Q: What does MACE-MPA-0 (machine-learned potential) give for the (100) surface plane of W2MoSi6 (C2/m) (11.7 Å thick film)?
A: The specific surface energy is 2.24 J m⁻².

Task: estimate the WC result for the (001) surface plane of rock-salt MgS (10.4 Å thick film) (remark: doubtful: it includes the strain energy of another functional's geometry).
Answer: specific surface energy 0.48 J m⁻²

Q: What does MACE-MPA-0+D3(BJ) (machine-learned potential) give for the (110) surface plane of half-Heusler YNiBi (13.5 Å thick film)?
A: The specific surface energy is 1.44 J m⁻².

Q: What does PET-MAD-S 1.6 (machine-learned potential) give for the (11-20) surface plane of In2Ga2As3Sb (R3m) (10.6 Å thick film)?
A: The specific surface energy is 0.55 J m⁻².

Task: estimate the GGA-PBEsol result for the (11-20) surface plane of MoSi3C4 (P3m1) (7.7 Å thick film).
Answer: specific surface energy 2.51 J m⁻²

Q: What does PET-OMat-S (machine-learned potential) give for the (11-20) surface of Mn2STe (R3m) (4.2 Å film)?
A: The specific surface energy is 0.27 J m⁻².

Q: What does LDA give for the (10-10) surface plane of WZ AlAs (17.4 Å thick film) (remark: doubtful: it includes the strain energy of another functional's geometry)?
A: The specific surface energy is 0.81 J m⁻².

Task: estimate the MACE-MPA-0+D3(BJ) (machine-learned potential) result for the (100) surface of TiSnO4 (Cmmm) (10.0 Å film).
Answer: specific surface energy 1.34 J m⁻²

Q: What does GGA-PBEsol give for the (010) surface plane of PtNiSi2 (Pmc2_1) (17.3 Å thick film)?
A: The specific surface energy is 2.33 J m⁻².

Q: What does LDA give for the (11-20) surface plane of In2GaP2As (P3m1) (4.1 Å thick film) (remark: doubtful: it includes the strain energy of another functional's geometry)?
A: The specific surface energy is 0.61 J m⁻².

Q: What does GGA-PBE give for the (110) surface plane of TiCo2Al (P4/mmm) (8.3 Å thick film) (remark: doubtful: it includes the strain energy of another functional's geometry)?
A: The specific surface energy is 1.70 J m⁻².

Task: estimate the GGA-PBEsol result for the (110) surface of LaCu2In (Fm-3m) (7.2 Å film).
Answer: specific surface energy 1.09 J m⁻²

Q: What does r2SCAN+D4 give for the (11-20) surface plane of Ga2O3 (R-3) (10.2 Å thick film) (remark: doubtful: the cell isn't fully relaxed)?
A: The specific surface energy is 1.55 J m⁻².

Q: What does r²SCAN give for the (110) surface plane of VTaC2 (P4/mmm) (6.5 Å thick film) (remark: doubtful: it includes the strain energy of another functional's geometry)?
A: The specific surface energy is 1.52 J m⁻².

Task: estimate the GGA-PBEsol result for the (11-20) surface of Pb2STe (R-3m) (8.7 Å film).
Answer: specific surface energy 0.33 J m⁻²

Task: estimate the r²SCAN result for the (11-20) surface plane of ZrNbCN (R3m) (9.6 Å thick film) (remark: doubtful: it includes the strain energy of another functional's geometry).
Answer: specific surface energy 2.83 J m⁻²